Computed values

[r²SCAN] Ce5Th3N8 [No. 166]: closest Th–N contact distance = 2.54 Å, closest Ce–N contact distance = 2.57 Å
[r²SCAN] Ba2Cu2AmNbO8 [No. 123]: closest Nb–O contact distance = 1.96 Å, closest Cu–O contact distance = 1.98 Å, closest Am–O contact distance = 2.46 Å, closest Ba–O contact distance = 2.82 Å
[r²SCAN] Y2Ni3B6 [No. 65]: first-neighbor distance r(B–B) = 1.74 Å, closest Ni–B contact distance = 2.13 Å, closest Y–B contact distance = 2.73 Å
[r²SCAN] Ca2Ni4GeSb3 [No. 115]: closest Ni–Ge contact distance = 2.47 Å, closest Ni–Sb contact distance = 2.47 Å, closest Ca–Sb contact distance = 3.26 Å
[r²SCAN] Sr5AgAu [No. 11]: closest Sr–Au contact distance = 3.15 Å, closest Sr–Ag contact distance = 3.26 Å
[r²SCAN] YMnNi4 [No. 65]: first-neighbor distance r(Ni–Ni) = 2.43 Å, closest Mn–Ni contact distance = 2.45 Å, closest Y–Ni contact distance = 2.77 Å
[r²SCAN+rVV10] C10H10Br2Cl6N2Sn [P21/c]: closest N–H contact distance = 1.03 Å, closest H–C contact distance = 1.08 Å, closest N–C contact distance = 1.34 Å, closest C–Br contact distance = 1.87 Å, closest H–Cl contact distance = 2.22 Å, closest Sn–Cl contact distance = 2.44 Å
[r²SCAN] Pd5BiTe [No. 123]: closest Pd–Te contact distance = 2.66 Å, closest Pd–Bi contact distance = 2.88 Å, first-neighbor distance r(Pd–Pd) = 2.88 Å
[r²SCAN] La2Ni3RhAs4 [No. 115]: closest Ni–As contact distance = 2.39 Å, closest Rh–As contact distance = 2.51 Å, closest La–As contact distance = 3.19 Å
[r²SCAN] LaPuCd2Sb2O2 [P4mm]: closest Pu–O contact distance = 2.37 Å, closest La–O contact distance = 2.45 Å, closest Cd–Sb contact distance = 2.89 Å
[r²SCAN+rVV10] Cs2RbGaSb2 [No. 72]: closest Ga–Sb contact distance = 2.76 Å, closest Rb–Sb contact distance = 3.60 Å, closest Cs–Sb contact distance = 3.68 Å
[r²SCAN] Ca2Ir3Ga5 [Ibam]: closest Ir–Ga contact distance = 2.45 Å, closest Ca–Ir contact distance = 3.03 Å
[r²SCAN] HfRh4Zn3 [No. 123]: closest Rh–Zn contact distance = 2.60 Å, closest Hf–Rh contact distance = 2.68 Å
[r²SCAN] Ti4AlPN2 [No. 187]: closest Ti–N contact distance = 2.09 Å, closest Ti–P contact distance = 2.47 Å, closest Ti–Al contact distance = 2.84 Å
[r²SCAN] Y3Co7Ga2 [No. 166]: closest Co–Ga contact distance = 2.44 Å, first-neighbor distance r(Co–Co) = 2.46 Å, closest Y–Co contact distance = 2.91 Å, closest Y–Ga contact distance = 2.98 Å
[r²SCAN] YCuSb [No. 187]: closest Cu–Sb contact distance = 2.48 Å, closest Y–Sb contact distance = 3.23 Å